HSE06 on r2SCAN geometries run on amorphous InGaZnO4 (cooled at 270 K/ps), O atom (neighbours Zn at 1.92 Å (which has 3 O), Zn at 1.95 Å (4 O), Zn at 2.05 Å (5 O), In at 2.16 Å (6 O); 2.74 Å from the defect) at interstitial H (charge -1; as H on metal; nearest metals Zn at 1.7 Å, In at 1.8 Å, Ga at 2.5 Å, Zn at 3.3 Å and Zn at 3.3 Å) (remark: such values missed their lab check; a learned potential made the glass; usually not the lowest form at this charge; the sign means little, as η is near 1) finished: NQCC C_Q for ¹⁷O = 2.33 MHz, EFG asymmetry parameter η = 0.91